Formula, System, Method, Remark, Result
MgO, "Co_Mg, net spin 1 μB at charge +2 and 0 μB at charge +1", HSE06, the spin is unsure; such values missed their lab check, "PL FWHM (0 K, electron capture, initial charge +2) 0.65 eV"
"breaking of the W-O bond in a cluster model of WO₃, WO₂(OH)-OWO₂OH, by aqueous H₂O₂ along a pathway that preserves the latter's O-O bond", "3 further explicit waters, etchant at 1 mol/L, an alternative to the lowest path found, a path on which the metal first binds the new group", r²SCAN-D4/SMD//B3LYP-D4, "this method missed its lab check; the metal has fewer neighbors than in many solids, so may react far more easily than its film; the metal may hold too few waters; ωB97M-V's barriers on metals are below measured ones; forms with a further bridge, which can be much lower, were left out", "free energy of activation ΔG_act (25 °C, max. rise from reactants or any prior minimum) 71.7 kJ/mol"
CH₂CC* on Co/Si-terminated CoSi₂(110), -, RPBE//rev-vdW-DF2, the same calculation in rev-vdW-DF2 missed its lab check, reaction energy of formation from gaseous CH₄ and gaseous H₂ 4.93 eV
amorphous GaZnO_x (Ga/Zn = 1/5), "Ga atom (with a share of the trapped electrons; neighbours O at 1.87, 1.90 and 1.94 Å; nearest metal Ga at 2.51 Å; 1.76 Å from the defect) at an O vacancy (charge 0; the missing O was bonded to 2 Ga and 1 Zn; nearest metals Ga at 1.6 Å, Ga at 1.8 Å, Zn at 2.5 Å, Zn at 3.0 Å and Zn at 3.4 Å)", r2SCAN, not checked against measurements; a learned potential made the glass; with the core hole its sign may differ, "Ga 1s BE shift (initial state only) vs. mean Ga BE of the defect-free film 0.26 eV; Ga 1s binding energy shift in the initial-state approximation, relative to the same atom without the defect 0.07 eV"